Calculated properties

When the gas-phase silylation Ni(acac)2 + Si2H6 → Ni(SiH3)(acac) + SiH3OC(CH3)(CHC(CH3)(O)) (acac: acetylacetonate) is calculated with transition-state theory with Eckart tunneling on PBE0-D3(BJ)//ωB97X-D3(BJ) (remark: not checked against measurements; a ground state's spin is unsure), the common logarithm of the high-pressure limiting rate coefficient in cm³ molecule⁻¹ s⁻¹ at 100 °C is -28.7, the common logarithm of the high-pressure limiting rate coefficient in cm³ molecule⁻¹ s⁻¹ at 200 °C is -26.0, the common logarithm of the high-pressure limiting rate coefficient in cm³ molecule⁻¹ s⁻¹ at 300 °C is -24.1 and the common logarithm of the high-pressure limiting rate coefficient in cm³ molecule⁻¹ s⁻¹ at 400 °C is -22.8.
We ran transition-state theory with Eckart tunneling on ωB97M-V//ωB97X-D3(BJ) on the gas-phase ligand exchange Si(OCH3)4 + Si2H6 → SiH(OCH3)3 + CH3OSiH2SiH3 (remark: not checked against measurements) and found that its common logarithm of the high-pressure limiting rate coefficient in cm³ molecule⁻¹ s⁻¹ at 100 °C is -31.1, its common logarithm of the high-pressure limiting rate coefficient in cm³ molecule⁻¹ s⁻¹ at 200 °C is -27.8, its common logarithm of the high-pressure limiting rate coefficient in cm³ molecule⁻¹ s⁻¹ at 300 °C is -25.5 and its common logarithm of the high-pressure limiting rate coefficient in cm³ molecule⁻¹ s⁻¹ at 400 °C is -23.9.
When the gas-phase reaction MoH2Cp2 + SiCl(OSiH3)3 → MoH2CpCl + Si(OSiH3)3(cyclo[CHCHCHCHCH]) (second reactant: a molecular model of a chloride; surface modeled: silica) is calculated with transition-state theory with Eckart tunneling on PW6B95-D3(BJ)//ωB97X-D3(BJ) (remark: not checked against measurements), the common logarithm of the high-pressure limiting rate coefficient in cm³ molecule⁻¹ s⁻¹ at 100 °C is -43.4, the common logarithm of the high-pressure limiting rate coefficient in cm³ molecule⁻¹ s⁻¹ at 200 °C is -38.0, the common logarithm of the high-pressure limiting rate coefficient in cm³ molecule⁻¹ s⁻¹ at 300 °C is -34.4 and the common logarithm of the high-pressure limiting rate coefficient in cm³ molecule⁻¹ s⁻¹ at 400 °C is -31.8.
We ran transition-state theory with Eckart tunneling on ωB97M-V//ωB97X-D3(BJ) on the gas-phase ligand exchange Ru(CH3)Cp(CO)2 + SiH2Cl2 → RuCpCl(CO)2 + SiH2ClCH3 (remark: not checked against measurements; part of the path wasn't followed, so the barrier may be higher) and found that its common logarithm of the high-pressure limiting rate coefficient in cm³ molecule⁻¹ s⁻¹ at 100 °C is -32.8, its common logarithm of the high-pressure limiting rate coefficient in cm³ molecule⁻¹ s⁻¹ at 200 °C is -29.1, its common logarithm of the high-pressure limiting rate coefficient in cm³ molecule⁻¹ s⁻¹ at 300 °C is -26.6 and its common logarithm of the high-pressure limiting rate coefficient in cm³ molecule⁻¹ s⁻¹ at 400 °C is -24.8.
We ran transition-state theory with Eckart tunneling on r²SCAN-D4//ωB97X-D3(BJ) on the gas-phase ligand exchange Rh(CH2CHCH2)3 + BH3 → RhH(CH2CHCH2)2 + BH2CH2CHCH2 (remark: not checked against measurements; a lower saddle may exist; overstated, as the saddle lies below the reactants) and found that its common logarithm of the high-pressure limiting rate coefficient in cm³ molecule⁻¹ s⁻¹ at 100 °C is -14.8, its common logarithm of the high-pressure limiting rate coefficient in cm³ molecule⁻¹ s⁻¹ at 200 °C is -14.6, its common logarithm of the high-pressure limiting rate coefficient in cm³ molecule⁻¹ s⁻¹ at 300 °C is -14.5 and its common logarithm of the high-pressure limiting rate coefficient in cm³ molecule⁻¹ s⁻¹ at 400 °C is -14.4.
When the gas-phase abstraction Ir(EtCp)(chd) + CH3 → Ir(cyclo[C(CH2CH2)CHCHCHCH])(chd) + CH4 (chd: 1,3-cyclohexadiene) is calculated with transition-state theory with Eckart tunneling on PW6B95-D3(BJ)//ωB97X-D3(BJ) (remark: not checked against measurements), the common logarithm of the high-pressure limiting rate coefficient in cm³ molecule⁻¹ s⁻¹ at 100 °C is -19.0, the common logarithm of the high-pressure limiting rate coefficient in cm³ molecule⁻¹ s⁻¹ at 200 °C is -18.0, the common logarithm of the high-pressure limiting rate coefficient in cm³ molecule⁻¹ s⁻¹ at 300 °C is -17.3 and the common logarithm of the high-pressure limiting rate coefficient in cm³ molecule⁻¹ s⁻¹ at 400 °C is -16.7.
We ran transition-state theory with Eckart tunneling on PW6B95-D3(BJ)//ωB97X-D3(BJ) on the bimolecular gas-phase addition step H2 + OsO4 → OsO2(OH)2 (remark: not checked against measurements; may be far slower at low pressure) and found that its common logarithm of the high-pressure limiting rate coefficient in cm³ molecule⁻¹ s⁻¹ at 100 °C is -25.7, its common logarithm of the high-pressure limiting rate coefficient in cm³ molecule⁻¹ s⁻¹ at 200 °C is -22.8, its common logarithm of the high-pressure limiting rate coefficient in cm³ molecule⁻¹ s⁻¹ at 300 °C is -20.9 and its common logarithm of the high-pressure limiting rate coefficient in cm³ molecule⁻¹ s⁻¹ at 400 °C is -19.5.
We ran transition-state theory with Eckart tunneling on PW6B95-D3(BJ)//ωB97X-D3(BJ) on the abstraction reaction Si(CH3)4 + OH → Si(CH2)(CH3)3 + H2O in the gas phase and found that its common logarithm of the high-pressure limiting rate coefficient in cm³ molecule⁻¹ s⁻¹ at 100 °C is -10.8, its common logarithm of the high-pressure limiting rate coefficient in cm³ molecule⁻¹ s⁻¹ at 200 °C is -11.0, its common logarithm of the high-pressure limiting rate coefficient in cm³ molecule⁻¹ s⁻¹ at 300 °C is -11.1 and its common logarithm of the high-pressure limiting rate coefficient in cm³ molecule⁻¹ s⁻¹ at 400 °C is -11.2.
We ran transition-state theory with Eckart tunneling on ωB97M-V//ωB97X-D3(BJ) on the abstraction reaction RhCl(CO)2 + CH3 → Rh(CO)2 + CH3Cl in the gas phase (remark: not checked against measurements; the pair may be trapped as a complex) and found that its common logarithm of the high-pressure limiting rate coefficient in cm³ molecule⁻¹ s⁻¹ at 100 °C is -17.7, its common logarithm of the high-pressure limiting rate coefficient in cm³ molecule⁻¹ s⁻¹ at 200 °C is -16.8, its common logarithm of the high-pressure limiting rate coefficient in cm³ molecule⁻¹ s⁻¹ at 300 °C is -16.2 and its common logarithm of the high-pressure limiting rate coefficient in cm³ molecule⁻¹ s⁻¹ at 400 °C is -15.7.
When the abstraction reaction SiHCl3 + CF3 → SiCl3 + CHF3 in the gas phase is calculated with transition-state theory with Eckart tunneling on CCSD(T)//ωB97X-D3(BJ) (remark: this method's rates of abstraction were about tenfold off measurements), the common logarithm of the high-pressure limiting rate coefficient in cm³ molecule⁻¹ s⁻¹ at 100 °C is -17.2, the common logarithm of the high-pressure limiting rate coefficient in cm³ molecule⁻¹ s⁻¹ at 200 °C is -16.4, the common logarithm of the high-pressure limiting rate coefficient in cm³ molecule⁻¹ s⁻¹ at 300 °C is -15.9 and the common logarithm of the high-pressure limiting rate coefficient in cm³ molecule⁻¹ s⁻¹ at 400 °C is -15.5.
We ran transition-state theory with Eckart tunneling on ωB97M-V//ωB97X-D3(BJ) on the gas-phase abstraction reaction of H atoms with NbBr5 to give NbBr4 and HBr (remark: not checked against measurements) and found that its common logarithm of the high-pressure limiting rate coefficient in cm³ molecule⁻¹ s⁻¹ at 100 °C is -11.4, its common logarithm of the high-pressure limiting rate coefficient in cm³ molecule⁻¹ s⁻¹ at 200 °C is -11.0, its common logarithm of the high-pressure limiting rate coefficient in cm³ molecule⁻¹ s⁻¹ at 300 °C is -10.8 and its common logarithm of the high-pressure limiting rate coefficient in cm³ molecule⁻¹ s⁻¹ at 400 °C is -10.6.
We ran transition-state theory with Eckart tunneling on ωB97M-V//ωB97X-D3(BJ) on the gas-phase protolysis Ru(EtCp)(dmpd) + CH3OH → Ru(CH3O)(dmpd) + EtCpH (EtCpH: 1-ethylcyclopentadiene, dmpd: 2,4-dimethylpentadienyl) (remark: this method missed its lab check on rates) and found that its common logarithm of the high-pressure limiting rate coefficient in cm³ molecule⁻¹ s⁻¹ at 100 °C is -38.8, its common logarithm of the high-pressure limiting rate coefficient in cm³ molecule⁻¹ s⁻¹ at 200 °C is -33.7, its common logarithm of the high-pressure limiting rate coefficient in cm³ molecule⁻¹ s⁻¹ at 300 °C is -30.3 and its common logarithm of the high-pressure limiting rate coefficient in cm³ molecule⁻¹ s⁻¹ at 400 °C is -28.0.
When the gas-phase protolysis TaF5 + (CH3)3CNH2 → Ta((CH3)3CNH)F4 + HF is calculated with transition-state theory with Eckart tunneling on PBE0-D3(BJ)//ωB97X-D3(BJ) (remark: the same calculation in ωB97M-V missed its lab check on rates; the pair may be trapped as a complex), the common logarithm of the high-pressure limiting rate coefficient in cm³ molecule⁻¹ s⁻¹ at 100 °C is -20.4, the common logarithm of the high-pressure limiting rate coefficient in cm³ molecule⁻¹ s⁻¹ at 200 °C is -19.1, the common logarithm of the high-pressure limiting rate coefficient in cm³ molecule⁻¹ s⁻¹ at 300 °C is -18.2 and the common logarithm of the high-pressure limiting rate coefficient in cm³ molecule⁻¹ s⁻¹ at 400 °C is -17.5.
When the silylation channel of the gas-phase ZrF4 + SiH4 reaction leading to Zr(SiH3)F3 + HF is calculated with transition-state theory with Eckart tunneling on PW6B95-D3(BJ)//ωB97X-D3(BJ) (remark: not checked against measurements), the common logarithm of the high-pressure limiting rate coefficient in cm³ molecule⁻¹ s⁻¹ at 100 °C is -40.5, the common logarithm of the high-pressure limiting rate coefficient in cm³ molecule⁻¹ s⁻¹ at 200 °C is -34.4, the common logarithm of the high-pressure limiting rate coefficient in cm³ molecule⁻¹ s⁻¹ at 300 °C is -30.5 and the common logarithm of the high-pressure limiting rate coefficient in cm³ molecule⁻¹ s⁻¹ at 400 °C is -27.6.
We ran transition-state theory with Eckart tunneling on PW6B95-D3(BJ)//ωB97X-D3(BJ) on the gas-phase reaction Al(CH3)3 + Si(OOH)(OSiH3)3 → Al(OOSi(OSiH3)3)(CH3)2 + CH4 (second reactant: a molecular model of a hydroperoxide; surface modeled: silica) (remark: not checked against measurements; another of the model's groups binds in the highest saddle, which may lie too low; overstated, as the saddle lies below the reactants) and found that its common logarithm of the high-pressure limiting rate coefficient in cm³ molecule⁻¹ s⁻¹ at 100 °C is -11.1, its common logarithm of the high-pressure limiting rate coefficient in cm³ molecule⁻¹ s⁻¹ at 200 °C is -12.2, its common logarithm of the high-pressure limiting rate coefficient in cm³ molecule⁻¹ s⁻¹ at 300 °C is -12.9 and its common logarithm of the high-pressure limiting rate coefficient in cm³ molecule⁻¹ s⁻¹ at 400 °C is -13.4.
When the gas-phase reaction Si(CH3)3(N(CH3)2) + cyclo[NHSiH2NHSiH2] → Si(CH3)3(cyclo[NSiH2NHSiH2]) + HN(CH3)2 (second reactant: a molecular model of a silazane ring of two Si; surface modeled: silicon nitride) is calculated with transition-state theory with Eckart tunneling on ωB97M-V//ωB97X-D3(BJ) (remark: not checked against measurements; a structure keeps a stray imaginary mode), the common logarithm of the high-pressure limiting rate coefficient in cm³ molecule⁻¹ s⁻¹ at 100 °C is -31.5, the common logarithm of the high-pressure limiting rate coefficient in cm³ molecule⁻¹ s⁻¹ at 200 °C is -28.2, the common logarithm of the high-pressure limiting rate coefficient in cm³ molecule⁻¹ s⁻¹ at 300 °C is -26.1 and the common logarithm of the high-pressure limiting rate coefficient in cm³ molecule⁻¹ s⁻¹ at 400 °C is -24.6.
When gas-phase ligand exchange between SiHCl3 and SiH3N(CH3)2 to form SiHCl2N(CH3)2 and SiH3Cl is calculated with transition-state theory with Eckart tunneling on r²SCAN-D4//ωB97X-D3(BJ) (remark: not checked against measurements; part of the path wasn't followed, so the barrier may be higher), the common logarithm of the high-pressure limiting rate coefficient in cm³ molecule⁻¹ s⁻¹ at 100 °C is -23.6, the common logarithm of the high-pressure limiting rate coefficient in cm³ molecule⁻¹ s⁻¹ at 200 °C is -22.0, the common logarithm of the high-pressure limiting rate coefficient in cm³ molecule⁻¹ s⁻¹ at 300 °C is -20.9 and the common logarithm of the high-pressure limiting rate coefficient in cm³ molecule⁻¹ s⁻¹ at 400 °C is -20.1.
We ran transition-state theory with Eckart tunneling on r²SCAN-D4//ωB97X-D3(BJ) on the gas-phase protolysis MoOCl4 + (CH3)3CNH2 → MoO((CH3)3CNH)Cl3 + HCl (remark: the same calculation in ωB97M-V missed its lab check on rates) and found that its common logarithm of the high-pressure limiting rate coefficient in cm³ molecule⁻¹ s⁻¹ at 100 °C is -18.2, its common logarithm of the high-pressure limiting rate coefficient in cm³ molecule⁻¹ s⁻¹ at 200 °C is -17.6, its common logarithm of the high-pressure limiting rate coefficient in cm³ molecule⁻¹ s⁻¹ at 300 °C is -17.2 and its common logarithm of the high-pressure limiting rate coefficient in cm³ molecule⁻¹ s⁻¹ at 400 °C is -16.9.
When gas-phase ligand exchange between SiHCl3 and BH3 to form SiH2Cl2 and BH2Cl is calculated with transition-state theory with Eckart tunneling on r²SCAN-D4//ωB97X-D3(BJ) (remark: not checked against measurements), the common logarithm of the high-pressure limiting rate coefficient in cm³ molecule⁻¹ s⁻¹ at 100 °C is -18.9, the common logarithm of the high-pressure limiting rate coefficient in cm³ molecule⁻¹ s⁻¹ at 200 °C is -17.7, the common logarithm of the high-pressure limiting rate coefficient in cm³ molecule⁻¹ s⁻¹ at 300 °C is -16.9 and the common logarithm of the high-pressure limiting rate coefficient in cm³ molecule⁻¹ s⁻¹ at 400 °C is -16.3.
When the gas-phase reaction Ru(tmm)(CO)2 + Si(CH3)(OSiH3)3 → Ru(Si(OSiH3)3)(CH3)(tmm)(CO)2 (second reactant: a molecular model of a methyl; surface modeled: a low-k organosilicate; tmm: trimethylenemethane) is calculated with transition-state theory with Eckart tunneling on ωB97M-V//ωB97X-D3(BJ) (remark: not checked against measurements; the pair has a much lower bound form, so the molecule may stay on the site instead), the common logarithm of the high-pressure limiting rate coefficient in cm³ molecule⁻¹ s⁻¹ at 100 °C is -21.3, the common logarithm of the high-pressure limiting rate coefficient in cm³ molecule⁻¹ s⁻¹ at 200 °C is -20.4, the common logarithm of the high-pressure limiting rate coefficient in cm³ molecule⁻¹ s⁻¹ at 300 °C is -19.8 and the common logarithm of the high-pressure limiting rate coefficient in cm³ molecule⁻¹ s⁻¹ at 400 °C is -19.4.
We ran transition-state theory with Eckart tunneling on PW6B95-D3(BJ)//ωB97X-D3(BJ) on the gas-phase reaction H2O + SiH(NH2)3 → H2 + Si(OH)(NH2)3 (second reactant: a molecular model of a hydride on nitride; surface modeled: silicon nitride) (remark: not checked against measurements) and found that its common logarithm of the high-pressure limiting rate coefficient in cm³ molecule⁻¹ s⁻¹ at 100 °C is -30.9, its common logarithm of the high-pressure limiting rate coefficient in cm³ molecule⁻¹ s⁻¹ at 200 °C is -27.3, its common logarithm of the high-pressure limiting rate coefficient in cm³ molecule⁻¹ s⁻¹ at 300 °C is -25.0 and its common logarithm of the high-pressure limiting rate coefficient in cm³ molecule⁻¹ s⁻¹ at 400 °C is -23.3.
When the gas-phase reaction CH3CH2OH + SiH(OSiH3)3 → H2 + Si(OSiH3)3(OCH2CH3) (second reactant: a molecular model of a hydride; surface modeled: silica) is calculated with transition-state theory with Eckart tunneling on ωB97M-V//ωB97X-D3(BJ) (remark: not checked against measurements), the common logarithm of the high-pressure limiting rate coefficient in cm³ molecule⁻¹ s⁻¹ at 100 °C is -30.6, the common logarithm of the high-pressure limiting rate coefficient in cm³ molecule⁻¹ s⁻¹ at 200 °C is -27.5, the common logarithm of the high-pressure limiting rate coefficient in cm³ molecule⁻¹ s⁻¹ at 300 °C is -25.4 and the common logarithm of the high-pressure limiting rate coefficient in cm³ molecule⁻¹ s⁻¹ at 400 °C is -23.8.
We ran transition-state theory with Eckart tunneling on CCSD(T)//ωB97X-D3(BJ) on the gas-phase abstraction reaction of H atoms with MoI4 to give MoI3 and HI (remark: not checked against measurements; in ωB97M-V at 300 °C it's limited by collisions, so only an upper bound; a lower saddle may exist; overstated, as the saddle lies below the reactants; its basis overbinds saddles with such heavy atoms, so the barrier is probably too low) and found that its common logarithm of the high-pressure limiting rate coefficient in cm³ molecule⁻¹ s⁻¹ at 100 °C is -8.7, its common logarithm of the high-pressure limiting rate coefficient in cm³ molecule⁻¹ s⁻¹ at 200 °C is -8.6, its common logarithm of the high-pressure limiting rate coefficient in cm³ molecule⁻¹ s⁻¹ at 300 °C is -8.6 and its common logarithm of the high-pressure limiting rate coefficient in cm³ molecule⁻¹ s⁻¹ at 400 °C is -8.5.
When the gas-phase conversion of HfCl4 to Hf(OOH)Cl3 via protonolysis by H2O2 with release of HCl is calculated with transition-state theory with Eckart tunneling on ωB97M-V//ωB97X-D3(BJ) (remark: this method missed its lab check on rates), the common logarithm of the high-pressure limiting rate coefficient in cm³ molecule⁻¹ s⁻¹ at 100 °C is -14.0, the common logarithm of the high-pressure limiting rate coefficient in cm³ molecule⁻¹ s⁻¹ at 200 °C is -14.0, the common logarithm of the high-pressure limiting rate coefficient in cm³ molecule⁻¹ s⁻¹ at 300 °C is -13.9 and the common logarithm of the high-pressure limiting rate coefficient in cm³ molecule⁻¹ s⁻¹ at 400 °C is -13.8.